First-principles data

crystal	symmetry	system	functional	result
LiMnO$_2$	I4$_1$/a, #88	ion: Li, by: vacancy, directions: 3	a search for hops corrected in HSE06 (with a learned potential, which alone relaxed some or all structures)	E$_m$(V_Li) for 3D percolation (HSE06) 0.21 eV
LiVSi$_2$N$_4$	P6$_3$/mmc, #194	-	HSE06 hybrid DFT	theoretical energy band gap 0.41 eV